* amorphous indium gallium oxide with an atomic In:Ga ratio of 1:5, O atom (bonded to 3 Ga; 1.68 Å from the defect) at interstitial H (charge +1; as a hydroxyl; nearest metals Ga at 2.5 Å, Ga at 2.6 Å, In at 2.8 Å, Ga at 2.8 Å and Ga at 2.8 Å): DFT-r2SCAN (remark: such values missed their lab check; a learned potential made the glass; includes a lasting rearrangement of the glass) quadrupole coupling C_Q of ¹⁷O 3.25 MHz, field-gradient asymmetry η 0.70
* amorphous In-Ga oxide (In:Ga = 1:2), O atom (bonded to 1 In and 2 Ga; 3.13 Å from the defect) at an O vacancy (charge +2; the missing O was bonded to 2 In and 1 Ga; nearest metals Ga at 2.1 Å, In at 2.2 Å, In at 2.4 Å, Ga at 2.9 Å and Ga at 3.4 Å): LAK on r2SCAN geometries (remark: such values missed their lab check; a learned potential made the glass) quadrupole coupling C_Q of ¹⁷O 4.39 MHz